DFT results

Compound  Symmetry  Theory  n-type DOS effective mass [mₑ]  Electron effective density of states (Nc) at 300 K [cm⁻³]  Spacing of the two lowest CBs [eV]  Hole effective mass [mₑ]  Valence band DOS mass [mₑ]  Effective density of states at the valence band edge at 300 K [cm⁻³]
C16H12Cl3NO3  P-1  r2SCAN+rVV10  16  1.6e+21  0.13  3.8  5.8  3.5e+20